First-principles data

Task: estimate the HSE06 on r²SCAN geometries result for an O atom (bonded to 2 Ga and 2 Zn at 1.92 to 2.14 Å) (the lower in coupling of 2 such) in amorphous Ga-Zn oxide (Ga:Zn = 1:1) (defect-free, quenched sample 4) (remark: such values missed their lab check; a learned potential made the glass).
Answer: electric quadrupole coupling constant C_Q of the O-17 nucleus 1.70 MHz

Q: What does r2SCAN give for an O atom (bonded to 1 In, 1 Ga and 1 Zn at 1.87 to 2.12 Å) in amorphous In-Ga-Zn oxide (In:Ga:Zn = 2:1:3) (defect-free, quenched sample 4) (remark: such values missed their lab check; a learned potential made the glass)?
A: The electric quadrupole coupling constant C_Q of the O-17 nucleus is 5.74 MHz and the electric-field-gradient (EFG) asymmetry η is 0.28.

Q: What does r2SCAN give for an O atom (bonded to 2 In and 2 Zn; 3.30 Å from the defect) at interstitial H (charge +1; as a hydroxyl; nearest metals Zn at 2.4 Å, Ga at 2.6 Å, Zn at 2.6 Å, Zn at 2.7 Å and In at 2.8 Å) in a-In–Ga–Zn–O with cation ratio In:Ga:Zn = 5:1:6 (remark: such values missed their lab check; a learned potential made the glass)?
A: The electric quadrupole coupling constant C_Q of the O-17 nucleus is 1.39 MHz and the electric-field-gradient (EFG) asymmetry η is 0.33.

Task: estimate the r2SCAN result for an O atom (of a hydroxyl; neighbours Zn at 1.96 Å (which has 4 O), Zn at 2.18 Å (5 O), In at 2.28 Å (6 O); H at 1.000 Å; 1.0 Å from the defect) at interstitial H (charge -1; as a hydroxyl; nearest metals Zn at 2.5 Å, Zn at 2.7 Å, In at 2.8 Å, Zn at 2.8 Å and In at 3.1 Å) in amorphous InZnO_x (In/Zn = 1/2) (remark: such values missed their lab check; a learned potential made the glass; it may ionize in a larger cell; metals trap two of the electrons, and in HSE06 such forms are almost never as stable as charge +1; includes a lasting rearrangement of the glass).
Answer: electric quadrupole coupling constant C_Q of the O-17 nucleus -4.08 MHz and electric-field-gradient (EFG) asymmetry η 0.59

Task: estimate the HSE06 on r²SCAN geometries result for an O atom (bonded to 3 Ga at 1.84 to 2.04 Å) in amorphous InGaO_x (In/Ga = 1/2) (sample 8, generated by quenching, no defect introduced) (remark: such values missed their lab check; a learned potential made the glass).
Answer: electric quadrupole coupling constant C_Q of the O-17 nucleus 4.34 MHz

Q: What does r2SCAN give for an O atom (bonded to 4 In; 3.55 Å from the defect) (the higher in coupling of 2 such) at interstitial H (charge -1; as H on metal; nearest metals In at 1.8 Å, Zn at 1.9 Å, In at 2.8 Å, Zn at 2.9 Å and In at 2.9 Å) in amorphous InZnO_x (In/Zn = 5/1) (remark: such values missed their lab check; a learned potential made the glass; usually not the lowest form at this charge)?
A: The electric quadrupole coupling constant C_Q of the O-17 nucleus is 3.15 MHz and the electric-field-gradient (EFG) asymmetry η is 0.61.

Task: estimate the HSE06 on r²SCAN geometries result for an O atom (bonded to 4 Zn at 1.94 to 2.02 Å) in a-In–Ga–Zn–O with cation ratio In:Ga:Zn = 1:3:6 (sample 7, generated by quenching, no defect introduced) (remark: such values missed their lab check; a learned potential made the glass).
Answer: electric quadrupole coupling constant C_Q of the O-17 nucleus 2.38 MHz

Task: estimate the r2SCAN result for an O atom (bonded to 2 In, 1 Ga and 1 Zn; 3.51 Å from the defect) at an O vacancy holding one H (charge -1; as H on metal; the missing O was bonded to 1 In and 2 Ga; nearest metals Ga at 1.8 Å, In at 2.4 Å, Ga at 2.8 Å, In at 3.4 Å and Ga at 3.5 Å) in a-In–Ga–Zn–O with cation ratio In:Ga:Zn = 3:2:1 (remark: such values missed their lab check; a learned potential made the glass; it may ionize in a larger cell; metals trap two of the electrons, and in HSE06 such forms are almost never as stable as charge +1).
Answer: electric quadrupole coupling constant C_Q of the O-17 nucleus 2.42 MHz and electric-field-gradient (EFG) asymmetry η 0.82

Task: estimate the LAK on r²SCAN geometries result for an O atom (bonded to 3 Ga; 2.97 Å from the defect) at an O vacancy with one H 2.8 Å away (charge -1; as H on metal; the missing O was bonded to 3 Ga; the metals nearest to the vacant site are Ga at 1.5 Å, Ga at 1.7 Å, Ga at 2.2 Å, Ga at 3.2 Å and Ga at 3.3 Å) in amorphous InGaO_x (In/Ga = 1/5) (remark: such values missed their lab check; a learned potential made the glass; metals trap two of the electrons, and in HSE06 such forms are almost never as stable as charge +1).
Answer: electric quadrupole coupling constant C_Q of the O-17 nucleus 4.48 MHz

Q: What does HSE06 on r²SCAN geometries give for an O atom (bonded to 1 In and 2 Ga; 2.70 Å from the defect) at an O vacancy holding one H (charge +1; as H on metal; the missing O was bonded to 2 In and 2 Ga; nearest metals Ga at 1.9 Å, In at 2.3 Å, Ga at 2.5 Å, In at 2.8 Å and Ga at 3.6 Å) in a-In–Ga–Zn–O with cation ratio In:Ga:Zn = 2:3:1 (remark: such values missed their lab check; a learned potential made the glass)?
A: The electric quadrupole coupling constant C_Q of the O-17 nucleus is 3.59 MHz.

Q: What does r2SCAN give for an O atom (bonded to 3 In and 1 Ga at 1.87 to 2.41 Å) in a-In–Ga–Zn–O with cation ratio In:Ga:Zn = 4:1:1 (sample 6, generated by quenching, no defect introduced) (remark: such values missed their lab check; a learned potential made the glass)?
A: The electric quadrupole coupling constant C_Q of the O-17 nucleus is 3.35 MHz and the electric-field-gradient (EFG) asymmetry η is 0.36.

Task: estimate the HSE06 on r²SCAN geometries result for an O atom (bonded to 3 Ga; 2.80 Å from the defect) at an O vacancy holding two H (charge +2; as one H on metal and a hydroxyl; the missing O was bonded to 3 Ga; nearest metals Ga at 1.8 Å, Ga at 2.0 Å, Ga at 2.2 Å, Ga at 3.1 Å and Zn at 3.6 Å) in amorphous GaZnO_x (Ga/Zn = 5/1) (remark: such values missed their lab check; a learned potential made the glass).
Answer: electric quadrupole coupling constant C_Q of the O-17 nucleus 5.67 MHz

Q: What does r2SCAN give for an O atom (bonded to 3 In and 1 Ga at 1.82 to 2.56 Å) in amorphous In-Ga oxide (In:Ga = 2:1) (defect-free, quenched sample 5) (remark: such values missed their lab check; a learned potential made the glass)?
A: The electric quadrupole coupling constant C_Q of the O-17 nucleus is 3.65 MHz and the electric-field-gradient (EFG) asymmetry η is 0.56.

Task: estimate the HSE06 on r²SCAN geometries result for an O atom (bonded to 3 Ga; 2.53 Å from the defect) at interstitial H (charge -1; as a hydroxyl; nearest metals Ga at 2.4 Å, Ga at 2.4 Å, Ga at 2.7 Å, Zn at 2.8 Å and Ga at 3.1 Å) in amorphous GaZnO_x (Ga/Zn = 2/1) (remark: such values missed their lab check; a learned potential made the glass; metals trap two of the electrons; includes a lasting rearrangement of the glass).
Answer: electric quadrupole coupling constant C_Q of the O-17 nucleus 5.97 MHz

Q: What does HSE06 on r²SCAN geometries give for an O atom (bonded to 1 In, 1 Ga and 2 Zn; to 1 In, 1 Ga and 1 Zn without the defect; 2.58 Å from the defect) at an O vacancy holding one H (charge -1; as H on metal; the missing O was bonded to 1 Ga and 2 Zn; nearest metals Zn at 1.6 Å, Ga at 1.7 Å, Zn at 2.1 Å, Zn at 3.2 Å and Ga at 3.3 Å) in a-In–Ga–Zn–O with cation ratio In:Ga:Zn = 1:1:2 (remark: such values missed their lab check; a learned potential made the glass; it may ionize in a larger cell; metals trap two of the electrons, and in HSE06 such forms are almost never as stable as charge +1; the sign means little, as η is near 1)?
A: The electric quadrupole coupling constant C_Q of the O-17 nucleus is -3.28 MHz.

Q: What does r2SCAN give for an O atom (bonded to 1 Ga and 3 Zn; 3.08 Å from the defect) at an O vacancy (charge 0; the missing O was bonded to 4 Zn; nearest metals Zn at 1.5 Å, Zn at 1.7 Å, Zn at 2.4 Å, Zn at 2.9 Å and Zn at 3.0 Å) in amorphous GaZnO_x (Ga/Zn = 1/5) (remark: such values missed their lab check; a learned potential made the glass; includes a lasting rearrangement of the glass)?
A: The electric quadrupole coupling constant C_Q of the O-17 nucleus is -3.08 MHz and the electric-field-gradient (EFG) asymmetry η is 0.77.